First-principles data

r2SCAN predicts that HfCuSiP [P4/nmm, tetragonal] (wavelength: 633, thickness: 10) has a lowest principal plasma energy of 2.13 eV, a reflectance at 633 nm of 46 %, a −ε1/ε2 at 633 nm of 0.00, a lightness L* of 74, a color coordinate a* of -3 and a colour coordinate b* of 2.